Simulation summary

PBEsol+DMFT predicts that the Fe-Pt-Ni compound Fe₂Pt₆Ni (Fmmm, orthorhombic) has a largest lasting moment of a d shell in the paramagnet of 2.780 μB and a largest instantaneous moment of a d shell of 2.959 μB.

PBEsol+DMFT gives the (112̄0) surface of Ir-Co-Ni compound IrCo₃Ni₂ (P3m1, trigonal) (3.8 Å film) a largest lasting moment of a d shell in the paramagnet of 1.532 μB, a largest instantaneous moment of a d shell of 1.853 μB and a mass enhancement of the quasiparticles of 3.970.

PBEsol+DMFT gives the Mn-Co compound Mn₃Co (P4/mmm, tetragonal) a largest lasting moment of a d shell in the paramagnet of 2.281 μB and a largest instantaneous moment of a d shell of 2.853 μB.

PBEsol+DMFT predicts that a neutral Cl vacancy (site 1 of 3) in HMnCl3 (P-1) (30-atom cell) (remark: not the ground state) has a largest lasting moment of a d shell in the paramagnet of 4.869 μB and a largest instantaneous moment of a d shell of 4.882 μB.